According to r²SCAN, Ca2ZnP in Amm2 has an absorption of a small sphere in water (400 to 700 nm) of 14 μm²/μm³ and an absorption of a small sphere in water (700 to 1350 nm) of 8.9 μm²/μm³.
At the r²SCAN level, Sc4SbS2 in Cmcm shows an absorption of a small sphere in water (400 to 700 nm) of 23 μm²/μm³ and an absorption of a small sphere in water (700 to 1350 nm) of 8.0 μm²/μm³.